Calculated properties

compound, symmetry, case, theory, remark, result
ScBiSb2S6, Cm, -, LDA, -, hole mass (harmonic mean over directions) 0.407 m_e
CaZnW2O8, I-4, -, GGA-PBEsol, doubtful, hole mass (harmonic mean over directions) 2.007 m_e
ZrPt2Se5Te, Cm, "two-dimensional crystal, 3 layers", optB88-vdW, -, hole mass (harmonic mean over directions) 0.811 m_e
Sr4Sb2O, I4mm, -, GGA-PBEsol, -, hole mass (harmonic mean over directions) 0.263 m_e; shear modulus (Hill average) 27.06 GPa; Young's modulus (Hill average) 66.90 GPa; elastic constant C11 92.92 GPa; elastic constant C12 21.63 GPa
SrAgSbSe3, P2_1/m, -, r²SCAN, -, hole mass (harmonic mean over directions) 1.277 m_e; shear modulus (Hill average) 18.16 GPa; Young's modulus (Hill average) 47.11 GPa; highest zone-centre vibration of the computed cell 175.9 cm⁻¹; Poisson's ratio (Hill average) 0.297; longitudinal speed of sound in a polycrystal 3.317 km/s
hafnium(IV) sulfide, R-3m, "two-dimensional crystal, 1 layer", r2SCAN+D3(BJ), -, hole mass (harmonic mean over directions) 0.267 m_e
V2Se3SN6Cl4, P1, -, r2SCAN+D3(BJ), doubtful, hole mass (harmonic mean over directions) 3.045 m_e
Nb3TeCl7, P-3m1, "sheet, 1 layer", r2SCAN+D3(BJ), -, hole mass (harmonic mean over directions) 4.289 m_e
Li3AgF4, Pm-3m, -, GGA-PBEsol, doubtful, hole mass (harmonic mean over directions) 1.043 m_e
Cs2CaZn2Se2S2, C2/m, -, r2SCAN+SOC, doubtful, hole mass (harmonic mean over directions) 0.760 m_e
InGaSe2, Imm2, -, r2SCAN+D3(BJ), -, hole mass (harmonic mean over directions) 0.261 m_e
C14N2H6SeS, P1, -, r2SCAN+rVV10, doubtful, hole mass (harmonic mean over directions) 0.490 m_e